{"compound": "clean (100) surface of TiN", "system": "hydridodimethylaluminium adsorbed on a full inhibitor layer of aniline (bound by aniline → C6H6N* + ½ H2; 4.5 per nm²), 1.78 nm² cell", "method": "r2SCAN+rVV10", "remark": "not checked against measurements", "molecular adsorption energy (negative if bound) [eV]": -0.59}